Computed values

Compound; Space group; Case; Functional; Result
Ga8Te2Se5S; P3m1; -1.5% uniaxial strain along [11-20], other dimensions held; LDA; calculated direct gap Eg,dir 0.182 eV
In3GaTe2Se2; P3m1; ε_[1-100] = -1.5%, uniaxial; PBE+D3(BJ); lowest optical phonon frequency at Γ (imaginary shown as negative) 18.02 cm^-1